Simulation summary

Cu6Zn2Si (C2/m) was studied in r2SCAN, where its average Bader charge of Cu equals -0.07 e, its average Bader charge of Zn equals 0.23 e and its average Bader charge of Si equals -0.04 e.
LaMg2Pd4Al (R-3m) was studied in r2SCAN, where its average Bader charge of La equals 1.52 e, its average Bader charge of Mg equals 1.55 e, its average Bader charge of Pd equals -1.57 e and its average Bader charge of Al equals 1.67 e.
Within r²SCAN+rVV10, AgI2Br4 (P1, No. 1) is found to have a first-neighbor distance r(Ag–Br) of 2.52 angstrom and a first-neighbor distance r(I–Br) of 2.57 angstrom.
IrAu5Zn6 (C2/m, No. 12) was studied in r2SCAN, where its first-neighbor distance r(Ir–Zn) equals 2.64 angstrom and its first-neighbor distance r(Au–Zn) equals 2.69 angstrom.
Within r2SCAN, Ru2PtAl3 (P4/mmm, No. 123) (remark: metallic, and in good metals electrons carry most of the heat) is found to have an electron thermal conductivity k_e at room temperature (WF law) of 100 W/m·K, a ratio of bulk modulus to shear modulus of 2.00, a longitudinal elastic wave velocity (v_l) of 6.08 km/s, a sound velocity v_T (shear mode) of 3.33 km/s, an average sound speed v_avg of 3.72 km/s, a Debye temperature θ_D of 464 K and a minimum lattice thermal conductivity of 1.2 W/m·K.
HfTiMoZn (P4mm, No. 99) was studied in r2SCAN, where its imaginary part of the dielectric constant due to interband transitions at 3 eV equals 24 and its imaginary part of the dielectric constant due to interband transitions at 5 eV equals 10.
Within r²SCAN+rVV10, mercury(II) hydroxide nitrate (P21/c, No. 14) is found to have an average Bader volume per Hg atom of 19.2 Å^3, an average Bader volume per N atom of 5.4 Å^3, an average Bader volume per H atom of 1.5 Å^3 and an average Bader volume per O atom of 13.7 Å^3.
Zr2Fe3Ni4 (C2/m, No. 12) was studied in r2SCAN, where its V/N equals 13.3 Å3/atom.